Simulation summary

At the r²SCAN+rVV10 level, Mg_3 on clean monoclinic HfO2(-111) (lowest form found, unreacted with the surface) (remark: this method missed its lab check; rests on an intact structure that is metastable against reacting with the surface) shows an energy gain per atom on clustering of isolated adatoms (positive if clustering is favorable) of 0.27 eV and a reaction energy for cluster(N) → cluster(N−1) + isolated adatom, all adsorbed of 0.66 eV. According to RPBE//rev-vdW-DF2, the decomposition of surface-bound CH3CH2CHC to surface-bound CH3CHCHC and hydrogen adatom on Rh(100) (remark: not checked against measurements) has a ΔE of reaction with adsorbates at infinite separation of 0.01 eV. At the LAK on r²SCAN geometries level, an O atom (bonded to 4 In; 3.28 Å from the defect) at interstitial H (charge -1; as H on metal; nearest metals In at 1.8 Å, In at 1.9 Å, Ga at 2.8 Å, In at 3.1 Å and In at 3.4 Å) in amorphous indium-gallium oxide (3:1 In:Ga) (remark: such values missed their lab check; a learned potential made the glass; usually not the lowest form at this charge) shows a C_Q(¹⁷O) of 2.79 MHz. At the HSE06-D3(BJ)//r²SCAN+rVV10 level, a neutral As atom on N's site in bare InN(0001)-2×2 surface with In adatoms (1.30 nm² cell) (remark: r2SCAN+rVV10 missed its lab check) shows an E_seg (layer 6 → layer 2), negative if favorable of -0.94 eV. At the HSE06 hybrid DFT level, N_P–Si_Ga in GaP (gallium phosphide) (in its lowest form at each charge) (remark: the pair may not be bound; not checked against measurements) shows a change in charged-state formation energy at E_F = VBM, q = +1, hydrostatic ΔV/V = -1.5% of -218 meV, a change in charged-state formation energy at E_F = VBM, q = +1, hydrostatic ΔV/V = +1.5% of 210 meV, a ΔE_f at -2% biaxial strain in the (001) plane, lowest-energy defect orientation, q = +1, E_F = E_VBM of -261 meV, a ΔE_f at +2% biaxial strain in the (001) plane, lowest-energy defect orientation, q = +1, E_F = E_VBM of 447 meV, an E_form(ε = -1%) − E_form(ε = 0), uniaxial σ ∥ [110], q = +1, E_F = E_V, lowest-energy orientation of -27 meV and an E_form(ε = +1%) − E_form(ε = 0), uniaxial σ ∥ [110], q = +1, E_F = E_V, lowest-energy orientation of 105 meV. At the r²SCAN+rVV10 level, the reaction Mg-O + HF → Mg-F + H-O of one molecule with one Mg-O bond in CaMgSi2O6 with an amorphous structure (at one 1.91 Å bond picked for a low product, with the attacked Mg bonded to 5 O, and the leaving O to 1 Si, 1 Mg and 1 Ca at angles of 98° and 123° to the bond) (remark: a learned potential made the glass) shows a calculated zone-centre energy gap of the cell prior to the molecule's arrival of 4.73 eV. According to DFT (PBEsol), HfO2:(Si,Ce) in the polar Pca2₁ phase, on 3.12% and 3.12% of cation sites respectively (stress-free, one quasi-random Hf30SiCeO64 cell, uniform polarization reversal with the polar and spacer layers swapping roles) (remark: not checked against measurements; another path to the same state is lower) has a ferroelectric switching barrier of 63.1 meV per formula unit. At the r²SCAN molecular dynamics level, one impact of a neutral 25 eV Ar atom on p(2×2)-reconstructed clean Si(100) with buckled dimers (incident at 55° from the normal, on a line that passes 0.80 Å from Si at the top and 1.31 Å from Si 1.4 Å below the top, slab at 0 K) (remark: not checked against measurements; one trajectory, not a mean) shows a kinetic energy retained by the reflected argon of 9.41 eV, an E_f/E_i of the scattered Ar of 37.6 %, an outgoing angle of the reflected argon atom with respect to the surface normal of 62 degrees and an angle through which the reflected Ar projectile is deflected from its original direction of 68 degrees. According to rev-vdW-DF2, Cu(cyclo[CCH2CH2CHCHCH2CH2CH]) adsorbed on Al/Cu-terminated θ-CuAl2(101) has a Bader charge on the adsorbate (net) of -1.17 e, an adsorption-induced work function shift Δφ for a surface area of 1.41 nm² per adsorbate of -0.66 eV and a highest-frequency harmonic mode of the adsorbate of 3039 cm-1. At the r2SCAN meta-GGA level, near-interface H interstitial in the m-HfO2(001)/a-SiO2 stack (0.2 Å into the amorphous SiO2 from interface 2, bonded to 1 O at charge +2, bonded to 1 Hf + 1 Si at charge -1) (remark: one site in one model; one charge is only metastable; the same calculation in HSE06 missed its lab check) shows a (+2/+1) charge transition level above the VBM of monoclinic HfO2 of -0.99 eV. According to PW6B95-D3(BJ)//ωB97X-D3(BJ), the product complex of the gas-phase ligand exchange HfI4 + Al(N(CH3)2)3 → Hf(N(CH3)2)I3 + Al(N(CH3)2)2I (singlet) (remark: not checked against measurements) has an enthalpy change from the free reactants at 298 K of -190.6 kJ/mol. At the r2SCAN meta-GGA level, Mg on Ga's site next to Si on Ga's site in beta-Ga2O3 (space group C2/m) (charge 0, at a 6-fold site of Ga and a 4-fold site of Ga, C1 symmetry, atom: the defect's Si, with 4 O as neighbours) shows an on-site force constant along the stiffest axis (all other atoms fixed) of 47.0 eV/Å², a middle eigenvalue of the on-site force-constant matrix with all other atoms held fixed of 41.2 eV/Å² and a smallest eigenvalue of the on-site force-constant matrix with all other atoms held fixed of 36.9 eV/Å². At the r2SCAN meta-GGA level, a B_i center in VC (vanadium carbide) (space group Fm-3m) (under 1 bar each of B2H6 and H2, if no compound forms) (remark: not checked against measurements; run without spin, though r2SCAN would give the crystal moments) shows a log10 of the boron solubility (atoms per host atom) at 100 °C of -18.2, a log10 of the boron solubility (atoms per host atom) at 400 °C of -7.9 and a log10 of the boron solubility (atoms per host atom) at 800 °C of -3.0. According to r2SCAN meta-GGA, a Zn atom (bonded to 4 O; 2.70 Å from the defect) at interstitial H (charge -1; as a hydroxyl; nearest metals Ga at 2.4 Å, Ga at 2.7 Å, Ga at 2.7 Å, Zn at 2.7 Å and Zn at 2.7 Å) in amorphous In-Ga-Zn oxide (In:Ga:Zn = 1:3:2) (remark: not checked against measurements; a learned potential made the glass; metals trap two of the electrons, and in HSE06 such forms are almost never as stable as charge +1; includes a lasting rearrangement of the glass; without the cell's charged background, about 0.2 eV higher per unit of positive charge; with the core hole its sign may differ) has a Zn 1s binding energy shift in the initial-state approximation, relative to the Zn mean in the pristine film of -0.33 eV and a Zn 1s binding energy shift without final-state effects, relative to the same atom in the absence of the defect of 0.08 eV. According to HISS, an Au_Ge center in rutile germania (net spin 0 μB at charge +1 and 1 μB at charge 0, in a metastable form at charge 0) (remark: such values missed their lab check) has a relaxation energy in charge state +1, from the equilibrium geometry of charge state 0 of 1.27 eV, a Huang–Rhys factor on the q = +1 potential energy surface, starting from the q = 0 structure of 18, an accepting-mode phonon energy ħΩ for charge state +1, along the +1/0 configuration coordinate of 67 meV, a relaxation energy in charge state 0, from the equilibrium geometry of charge state +1 of 1.25 eV, a Huang–Rhys factor on the q = 0 potential energy surface, starting from the q = +1 structure of 19 and an accepting-mode phonon energy ħΩ for charge state 0, along the +1/0 configuration coordinate of 62 meV. According to rev-vdW-DF2 + harmonic transition-state theory, carbon ingress at the Ni/Si-terminated (010) face of NiSi (axes b < a < c, 1.7 C atoms/nm², from its most stable site up to 2.15 Å deep to that 2.15 to 4.3 Å deep) (remark: not checked against measurements; a host atom moved far off its site; the saddle leads to a state with a displaced host atom) has a base-10 logarithm of the rate constant in s⁻¹ at 200 °C of -4.8, a base-10 logarithm of the rate constant in s⁻¹ at 300 °C of -1.7 and a base-10 logarithm of the rate constant in s⁻¹ at 400 °C of 0.4. At the DFT (PBEsol) level, Pd diffusing along the Σ11 (113)[1-10] STGB of fcc Cu (remark: the same calculation in r2SCAN missed its lab check) shows a migration barrier of the Pd_Cu–V_Cu complex in the [1-10] direction of 0.47 eV and a migration barrier of the Pd_Cu–V_Cu complex in the [33-2] direction of 0.93 eV. At the DFT (PBEsol) level, the band of the rock of NH2 bonded to Si (the lower in wavenumber of 2 such; one mode per cell) at the reacting site after the step N-H* + Hf(NMe2)4 → N-Hf(NMe2)3* + HNMe2 on β-Si3N4(10-10) with 4.5 NH2 and 4.5 NH per nm² (1.3 nm² cell) (remark: such values missed their lab check in r2SCAN+rVV10; the product may have lower forms) shows a ν̃_harm of 825 cm-1. At the r²SCAN+rVV10 level, a wurtzite Al0.67Sc0.33N(0001) capacitor with short-circuited W(110) electrodes (10 cation planes thick, ordered alloy with zigzag chains of the rarer cation, bcc W strained to fit the film, abrupt single-domain model, at the interface that the polarization points toward) (remark: not checked against measurements) shows a number of contacts from film Sc to electrode W, normalized by interface area of 18.1 per nm², a smallest interatomic separation between film-side Sc and electrode-side W of 2.79 Å and an average Sc(film)–W(electrode) contact distance of 3.52 Å. At the one-shot HSE06 on r²SCAN+rVV10 orbitals and geometries level, a substrate-free HfO2 film 6 cation layers thick, cut parallel to the (-111) plane of the monoclinic P21/c crystal (bare, doped with 2 Nd for Hf and 1 O vacancy per 44 Å² cell, dopants in the second cation layer) (remark: not checked against measurements; includes a move of the O vacancy to the surface; the k-mesh can miss a band edge; 4f levels left out) shows an E_EA at the dopant-side face of 2.00 eV and a calculated VBM–CBM gap (counting any surface states) of 5.49 eV. At the level of a mean-field microkinetic model on rev-vdW-DF2 (worse than guessing on published processes), Ru-on-Ru(10-11) thermal ALD (precursor: Ru(ethylbenzene)(1,3-butadiene), reactant: CH3OH) (doses: 10 Pa for 2 s then 100 Pa for 10 s, with 5 s purges, PhEt: ethylbenzene) (remark: this model missed its lab check; the precursor already loosens a ligand as it lands; the model has no sink for the precursor's carbon, so any that stays limits growth; no growth of Ru, with solid C favoured; that may be false, as this functional puts deposition too far uphill) shows a net growth per cycle of ruthenium at a deposition temperature of 100 °C of 0.00 atoms/nm², a net growth per cycle of ruthenium at a deposition temperature of 200 °C of 0.00 atoms/nm², a net growth per cycle of ruthenium at a deposition temperature of 300 °C of 0.00 atoms/nm² and a net growth per cycle of ruthenium at a deposition temperature of 400 °C of 0.00 atoms/nm². According to r²SCAN+rVV10, the reaction N-H* + Ti(OiPr)4 → N-Ti(OiPr)3* + iPrOH (first ligand exchange) on TiN(111) capped by a complete NH layer occupying the next N layer's sites (0.93 nm² cell) (remark: not checked against measurements) has a binding energy before reaction (negative if bound) of -1.27 eV, an E(separated products) − E(separated reactants) of -0.29 eV, a best-site reaction energy including product desorption, from separated reactants to separated products (best of the sites found) of -0.93 eV, a product-complex energy relative to the separated reactants (products adsorbed, not yet desorbed) of -0.51 eV and a desorption energy E_des (gaseous product) of 0.22 eV. According to HISS, Hf_In–V_Ga in InGaZnO4 (IGZO) (space group P2/m) (with its cations ordered, on the In site with 6 O neighbours at a mean 2.19 Å, net spin 1 μB at charge +1 and 2 μB at charge 0, in a metastable form at charge +1) (remark: may be a broken-symmetry spin state; one charge is never the lowest (negative U); the carrier changes its orbital on the way; such barriers missed their lab check, and real ones can be far lower) has a ΔE_b for h⁺ capture (Marcus), initial charge state 0 of 0.02 eV. At the transition-state theory with Eckart tunneling on PBE0-D3(BJ)//ωB97X-D3(BJ) level, the gas-phase protolysis TiCpCl2F + HF → TiCpClF2 + HCl (remark: the same calculation in ωB97M-V missed its lab check on rates) shows a log₁₀ of the second-order rate constant (cm³ molecule⁻¹ s⁻¹) in the infinite-pressure limit at 100 °C of -17.5, a log₁₀ of the second-order rate constant (cm³ molecule⁻¹ s⁻¹) in the infinite-pressure limit at 200 °C of -16.7, a log₁₀ of the second-order rate constant (cm³ molecule⁻¹ s⁻¹) in the infinite-pressure limit at 300 °C of -16.1 and a log₁₀ of the second-order rate constant (cm³ molecule⁻¹ s⁻¹) in the infinite-pressure limit at 400 °C of -15.7. At the PBEsol on HSE06 geometries level, C_Si–Mg_Si in 4H-silicon carbide (space group P6_3mc) (4H polytype, charge -1, spin 1/2, on the quasi-cubic site of Si and the quasi-cubic site of Si, about C1 symmetry, nucleus: Si with 4 C at 1.86 to 1.93 Å, 1.93 Å from the atom with the most spin, mean of 2 alike) shows a spin-up minus spin-down electron count in the atom's Voronoi cell of 0.009 electrons. At the r²SCAN+rVV10//rev-vdW-DF2 level, the splitting of surface-bound AlH(CH3)2 into surface-bound Al(CH3)2 and H on the Al/Rh-terminated (110) face of RhAl already carrying 3.0 CH2CHCH2 adsorbates per square nanometer (1.01 nm² cell) (remark: this method puts whole depositions too far uphill) shows a ΔE of reaction with adsorbates at infinite separation of -0.18 eV. At the r²SCAN with a full core hole level, an O atom (neighbours Ga at 1.93 Å (which has 4 O), Zn at 1.97 Å (4 O), Ga at 2.01 Å (5 O), Zn at 2.19 Å (5 O)) in amorphous In-Ga-Zn oxide (In:Ga:Zn = 2:1:3) (defect-free, quenched sample 2, 1 eV broadening, energy scale calibrated to ZnO's measured peak) (remark: such values missed their lab check; a learned potential made the glass) shows an O K-edge absorption threshold (taken at a cross-section of 0.25 Mb) of 532.78 eV, a center of mass of the O K-edge XAS spectrum between 528 and 548 eV of 538.61 eV, a photon energy of the 1st of 2 absorption maxima at the oxygen K edge of 534.8 eV and an energy position of oxygen K-edge XANES peak 2 of 2 of 539.5 eV. According to HSE06 on r²SCAN geometries, an In atom (bonded to 4 O; to 6 O without the defect; 2.39 Å from the defect) at interstitial H (charge -1; as a hydroxyl; nearest metals Ga at 2.3 Å, In at 2.4 Å, In at 2.5 Å, In at 2.7 Å and In at 2.8 Å) in amorphous indium-gallium oxide (2:1 In:Ga) (remark: such values missed their lab check, which had only other elements; a learned potential made the glass; it may ionize in a larger cell; metals trap two of the electrons, and in HSE06 such forms are almost never as stable as charge +1) has a ¹¹⁵In C_Q of -198 MHz. According to r2SCAN meta-GGA, BaZrO3 (barium zirconate) (space group Pm-3m) (cubic perovskite structure, in tension along [100], other stresses relaxed) (remark: past the first instability in r2SCAN) has a lateral strain ε_lat parallel to [010] at 5% axial extension of -1.0 %, a lateral strain ε_lat parallel to [010] at 7.5% axial extension of -1.4 %, a lateral strain ε_lat parallel to [010] at 10% axial extension of -1.8 %, a lateral strain ε_lat parallel to [010] at 12.5% axial extension of -2.1 %, a lateral strain ε_lat parallel to [010] at 15% axial extension of -2.4 % and a lateral strain ε_lat parallel to [010] at 17.5% axial extension of -2.7 %. According to r²SCAN+rVV10 with HSE06 band edges + a hydrogenic model with r²SCAN's band mass, I on Te's site in BiSbTe3 (space group P2/m) (an ordered alloy, on the 2n site with 1 Sb + 2 Bi neighbours at a mean 3.04 Å) (remark: an unsure finite-size correction; spin-orbit coupling matters here, and is left out; this method missed its lab check) has a donor level (+/0) above E_v of 0.60 eV and a donor level (+/0) below E_c of 0.00 eV. According to LAK on r²SCAN geometries, InGaZnO4 (space group R3m) doped with 1.4×10²¹ cm⁻³ Te on 11.1% of the In sites (crystal with Ga and Zn in separate layers, periodic array of neutral dopants, at the undoped r2SCAN lattice, site symmetry m, no spin-orbit coupling) (remark: not checked against measurements; another form is close in energy, and other methods may prefer it) has an electron–dopant coupling strength (RMS matrix element × cell volume, Δk = 0.73 Å⁻¹, 1.51 eV from the CB edge) of 110 eV Å³. According to RPBE//r²SCAN+rVV10, the reaction O(surface) + 2 HF(g) → 2 F(surface) + H2O(g) on (0001) surface of α-quartz SiO2 at 9.7 F nm⁻², after substitution of 2.8 O nm⁻² by 2 F apiece (1.44 nm² cell) (remark: not checked against measurements) has a mean energy of reaction for building up this coverage from zero of -0.67 eV and a ΔE_r averaged over the coverage interval starting at 2.1 nm⁻² and ending at this coverage of -0.73 eV.